* Ta4CuGa [P4/mcc, No. 124], substitutional Nb on the Ta site, 1 in 16: GGA-PBEsol substitutional energy 0.02 eV